When Ba7 Cu1 O48 Ru16 (Cm, No. 8) is calculated with r2SCAN+U, the density is 5.25 g/cc and the energy above the convex hull of competing phases is 30 meV per atom.
When Ga24 In7 Lu1 O48 (Cm, No. 8) is calculated with B3LYP, the density is 5.79 g/cc and the energy above the convex hull of competing phases is 94 meV per atom.
When Ni3 Sb4 U3 (I-43d, No. 220) is calculated with r²SCAN, the density is 10.89 g/cc, the energy above the convex hull of competing phases is -99 meV per atom and the crystal binding energy relative to isolated atoms is 4.70 eV per atom.
When Pd1 Sc1 Sn1 (P-62c, No. 190) is calculated with r2SCAN+rVV10, the density is 7.79 g/cc, the energy above the convex hull of competing phases is -41 meV per atom, the crystal binding energy relative to isolated atoms is 4.95 eV per atom and the density of states at the Fermi level is 0.32 per eV per atom.
When La3 Sc1 (Pm-3m, No. 221) is calculated with r2SCAN+rVV10, the density is 5.80 g/cc, the energy above the convex hull of competing phases is 46 meV per atom, the crystal binding energy relative to isolated atoms is 4.18 eV per atom and the density of states at the Fermi level is 1.13 per eV per atom.
We ran r2SCAN+U on BaMn2V2O8 (I41/acd) and found that its density is 4.60 g/cc and its energy above the convex hull of competing phases is -27 meV per atom.
We ran r2SCAN+rVV10 on Cd1 Cu2 Ge1 S1 Se3 (Cm, No. 8) and found that its density is 5.51 g/cc, its energy above the convex hull of competing phases is 8 meV per atom and its crystal binding energy relative to isolated atoms is 3.53 eV per atom.
When Au1 Bi3 Se2 (P-3m1, No. 164) is calculated with r²SCAN, the density is 9.51 g/cc, the energy above the convex hull of competing phases is 49 meV per atom, the crystal binding energy relative to isolated atoms is 2.75 eV per atom and the density of states at the Fermi level is 0.40 per eV per atom.
When Ca24 Co5 O36 Rh1 (P-3, No. 147) is calculated with r2SCAN+U, the density is 4.01 g/cc and the energy above the convex hull of competing phases is 23 meV per atom.
We ran r2SCAN+rVV10 on Ge1 Li2 Te3 (Imm2, No. 44) and found that its density is 4.37 g/cc, its energy above the convex hull of competing phases is 46 meV per atom and its crystal binding energy relative to isolated atoms is 3.04 eV per atom.
We ran r2SCAN+rVV10 on NaScP2O7 (P21/c) and found that its density is 2.89 g/cc, its energy above the convex hull of competing phases is -7 meV per atom and its crystal binding energy relative to isolated atoms is 5.82 eV per atom.
When Al(SH)S (Cmc21) is calculated with vdW-DF3-opt2, the density is 2.23 g/cc and the energy above the convex hull of competing phases is 15 meV per atom.